Calculated properties

crystal  space group  case  expt.  method  remark  formation energy [eV atom⁻¹]
orthorhombic Sb₂Te₃ (antimony telluride)  Pnma  -  Sb2Te3 (rhombohedral, R-3m): formation enthalpy = -56.5 kJ/mol (298 K)  r2SCAN+D3(BJ)  doubtful: it includes the strain energy of another functional's geometry  -0.09
monoclinic WNbSe₄  C2/m  sheet, 1-layer slab  -  r2SCAN+D3(BJ)  -  -0.69
monoclinic Zn₂YLaCs₂Te₆  C2/m  -  -  PET-MAD-S 1.6 (machine-learned potential)  -  -1.37
monoclinic WNbS₂Se₂  Pm  -  -  MACE-MPA-0 (machine-learned potential)  doubtful: it includes the strain energy of another functional's geometry  -0.79